Simulation summary

PBEsol predicts that ordered PbZr0.5Ti0.5O3 (P4/mmm) (started as P4/mmm) has an electron effective mass m* of 0.27 m0.
PBE+D3(BJ) predicts that ordered In0.75Ga0.25Te0.25Se0.75 (P3m1) (remark: doubtful: the gap is so narrow that the bands may be inverted) has an electron effective mass m* of 0.06 m0.
revPBE+D3 gives MgSn5O6 (P4mm) (-1.2% biaxial strain in the (001) plane) (remark: doubtful: the gap is so narrow that the bands may be inverted) an electron effective mass m* of 0.34 m0.
LDA gives CsKNiF6 (F-43m) an electron effective mass m* of 2.91 m0.
PBEsol predicts that kyanite (Al2SiO5) (P-1) (at 4.5 GPa) has an electron effective mass m* of 0.41 m0.
WC gives hafnium silicate (HfSiO4) (P-42_1m) (at 2.5 GPa) an electron effective mass m* of 1.49 m0.
PBE predicts that SnSrTi2O6 (Amm2) has an electron effective mass m* of 0.93 m0.
PBE predicts that rutile titanium dioxide (at 6 GPa) (remark: doubtful) has an electron effective mass m* of 0.85 m0. As measured, TiO2 (anatase, I41/amd) at ambient pressure has an electron mass of 1 m_e (smallest effective mass, slightly oxygen-deficient).